Calculated properties

Task: estimate the transition-state theory on rev-vdW-DF2//r2SCAN+rVV10 result for the etch step (*O)3Si(NH2) + HCl(g) → (*O)3SiCl + NH3(g) (HCl replacing NH2) on low-cristobalite SiO2(101) with 4.9 NH2 per square nanometre (in-plane cell area of 1.63 nm²) (remark: r2SCAN+rVV10 missed its lab check on barriers; a higher saddle may lie on the way; a lower path may exist; a proton is already shared or passed in the adsorbed state; the saddle covers only a later part of the step; the surface is metastable, as it has a lower form).
Answer: log10 of the rate constant of crossing the barrier in s⁻¹ (from the adsorbed state, 25 °C) -8.7, log10 of the rate constant of crossing the barrier in s⁻¹ (from the adsorbed state, 250 °C) 0.8 and log10 of the rate constant of crossing the barrier in s⁻¹ (from the adsorbed state, 600 °C) 5.9